Calculated properties

At the r²SCAN level, the Bi<sub>Ge</sub> defect in Zr<sub>2</sub>TiGeO<sub>8</sub> [P2] (substitution level 1/4) shows a total magnetization of the cell of 1 μ_B and a maximum spin magnetic moment on a single atom of 0.153 μ_B.
According to r²SCAN, Cu substituting for Ta in M-type GdTaO4 [C2/c] (1 in 4) has a total magnetization of the cell of 28 μ_B and a maximum spin magnetic moment on a single atom of 6.930 μ_B.
At the r²SCAN level, a neutral Ir-on-Te antisite in IrAsTe [Pmn21] (24-atom cell) (remark: doubtful: the moment doesn't fit the electron count, so bands are partly filled on this k-mesh) shows a total magnetization of the cell of 0.852 μ_B and a maximum spin magnetic moment on a single atom of 0.365 μ_B.
At the sX-LDA level, the Ge<sub>Ga</sub> defect (site 4 of 4) in Ga<sub>4</sub>Al<sub>2</sub>PSb<sub>5</sub> [P3m1] (substitution level 1/12) (remark: doubtful) shows a total magnetization of the cell of 0.500 μ_B and a maximum spin magnetic moment on a single atom of 0.044 μ_B.
According to rVV10, the V<sub>O</sub>[0] defect in MoOCl<sub>3</sub> (molybdenum trichloride oxide) [C2] (supercell of 30 atoms) has a total magnetization of the cell of 8 μ_B and a maximum spin magnetic moment on a single atom of 1.134 μ_B.
According to r²SCAN+D3(BJ), Zr substituting for V in Na3VF6 [P21/c] (1 in 4) has a total magnetization of the cell of 7 μ_B and a maximum spin magnetic moment on a single atom of 1.927 μ_B.
According to AM05+U, the Mn<sub>Li</sub>[0] defect in LiMnPO<sub>5</sub> [P-1] (supercell of 32 atoms) has a total magnetization of the cell of 4 μ_B and a maximum spin magnetic moment on a single atom of 4.606 μ_B.
According to r²SCAN, the Fe<sub>Al</sub> defect (site 1 of 3) in In<sub>3</sub>Al<sub>3</sub>NP<sub>5</sub> [P3m1] (substitution level 1/9) (remark: doubtful: the moment doesn't fit the electron count, so bands are partly filled on this k-mesh) has a total magnetization of the cell of 4.885 μ_B and a maximum spin magnetic moment on a single atom of 3.602 μ_B.